[r2SCAN with semicore states] low-density a-InGaZnO₄ model with ρ = 4.75 g·cm⁻³, O atom (bonded to 3 In and 1 Zn at 2.10 to 2.43 Å), non-defective cell, melt-quench realization 3 (remark: such values missed their lab check; a learned potential made the glass): ¹⁷O NMR quadrupolar coupling parameter C_Q = 2.95 MHz
[r2SCAN+rVV10//rev-vdW-DF2] Mo(CH3C(CH2)(CH3)N)((CH3)3CN) adsorbed on Mo(321) (remark: the same calculation in rev-vdW-DF2 missed its lab check): ΔE_form (ref. Mo(s), CH₄(g), NH₃(g), H₂(g)) = 2.27 eV
[r2SCAN with HSE06 band edges] m-zirconium dioxide, C substituting for O, site symmetry label 4e, neighbours 3 Zr and 1 O, mean separation 2.21 Å, best-case growth environment, elemental-referenced chemical potentials of 0 eV (C) and -4.62 eV (O) (remark: not checked against measurements): charge-state +3 formation energy (E_F at the VB maximum) = -4.49 eV, charge-state +1 formation energy (E_F at the VB maximum) = 1.30 eV, charge-state -1 formation energy (E_F at the VB maximum) = 7.54 eV, charge-state -2 formation energy (E_F at the VB maximum) = 10.88 eV
[r2SCAN+rVV10] unsupported (10-10) slab of corundum-type α-Al₂O₃ (space group R-3c) containing 12 cation layers, indices for (a, b, c) = (4.8, 4.8, 13.0) Å, substitutional NH on O sites, 3 per 62 Å² on each side (remark: not checked against measurements): ECoN in cation layer 1 from the surface (mean of both sides) = 3.9, ECoN in cation layer 2 from the surface (mean of both sides) = 5.3, ECoN in cation layer 3 from the surface (mean of both sides) = 5.5, ECoN in cation layer 4 from the surface (mean of both sides) = 5.8, ECoN in cation layer 5 from the surface (mean of both sides) = 5.8, ECoN in cation layer 6 from the surface (mean of both sides) = 5.8